Computed values

Formula; Symmetry; Case; Functional; Electron affinity [eV]
tetragonal Ag2GaBS4(100); I-4, #82; 5.5 Å film; DFT-PBEsol; 4.11
α-ZrI2; -; ultrathin sheet, 4 layers; DFT (r2SCAN); 3.76